* TiN(001)/m-HfO2(010)/TiN(001) stack with 7.5 extra O atoms per nm², Hf atom (bonded to 7 O at 2.01 to 2.23 Å; 3.4 Å from the defect's centre; 3.7 Å into the monoclinic HfO2(010) from the electrode's outer plane) at La on Hf's site (3.0 Å into the monoclinic HfO2(010) from the electrode's outer plane) in a stack: LAK ΔSCF on r2SCAN geometries (remark: atoms' shifts narrowly missed their lab check; one small model of the interface; includes a wider rearrangement of the stack; the oxide's binding energies are probably too high) Hf 4f BE shift vs. HfF4(g) (solid from EF, gas from E_vac) -9.38 eV